Calculated properties

Q: What does r2SCAN give for Tl at the Cd position in a sheet of CdBr₂ (1 of 12 replaced)?
A: The net spin magnetic moment per cell is 1 μB and the maximum spin magnetic moment on a single atom is 0.302 μB.